First-principles data

| Compound | Space group | System | Functional | Remark | Suppression of the phonon thermal conductivity at room temperature [%] | Increase in inverse thermal conductivity at room temperature [m K/kW] |
|---|---|---|---|---|---|---|
| 3C-SiC | F-43m | Zr on C's site, charge +2, Zr relaxed off the site, like an interstitial beside a vacancy, no free-carrier scattering, 1e20 defects/cm³ | r²SCAN + T-matrix and Boltzmann transport | this method missed its lab check on dopants that give free carriers; the defect's scattering is probably a little low; may not be converged in the phonon mesh | 69 | 4.4 |
| rutile GeO2 | P42/mnm | Al on Ge's site, charge -1, no free-carrier scattering, 1e20 defects/cm³, averaged over directions | PBEsol (partly with r²SCAN force constants) + T-matrix and Boltzmann transport | the same calculation in r2SCAN missed its lab check on dopants that give free carriers; the defect's scattering is probably a little low | 7.3 | 1.8 |
| bixbyite In2O3 | Ia-3 | interstitial Mg, charge +2, no free-carrier scattering, 1e20 defects/cm³ | PBEsol (partly with r²SCAN force constants) + T-matrix and Boltzmann transport | the same calculation in r2SCAN missed its lab check on dopants that give free carriers; the defect's scattering is probably a little low | 14 | 13 |
| wurtzite BeO | P63mc | In on Be's site, charge +1, no free-carrier scattering, 1e20 defects/cm³, averaged over directions | r²SCAN + T-matrix and Boltzmann transport | this method missed its lab check on dopants that give free carriers; the defect's scattering is probably a little low | 59 | 4.1 |